Computed values

[rev-vdW-DF2] solid Ga(C3H9Sb)Cl3 (C3H9Sb has SMILES [CH3][Sb]([CH3])[CH3]), Pnma molecular crystal, 4 f.u. per primitive cell: average gallium–chlorine bond length = 2.209 Å, average gallium–antimony bond length = 2.641 Å, shortest Sb···Cl contact between neighbouring molecules = 3.80 Å, shortest Cl···H contact between neighbouring molecules = 2.79 Å, shortest Cl···C contact between neighbouring molecules = 3.58 Å, shortest Ga···Cl contact between neighbouring molecules = 3.96 Å
[rev-vdW-DF2] solid Ga(C6H14NS)2Cl (C6H14NS has SMILES CN(C)CC(C)(C)[S-]), molecular crystal, space group P212121, 4 formula units per primitive cell, hypothetical packing copied from the In analogue: average gallium–chlorine bond length = 2.272 Å, average gallium–sulfur bond length = 2.272 Å, average gallium–nitrogen bond length = 2.384 Å, minimum intermolecular H–H distance = 2.17 Å, shortest C···H contact between neighbouring molecules = 2.79 Å, shortest Cl···H contact between neighbouring molecules = 2.91 Å